Simulation summary

Crystal & Space group & Method & Optical dielectric constant calculated with r2SCAN \\
\hline
MgTiCl₆ & #146 & DFT (r2SCAN) & 3.66 \\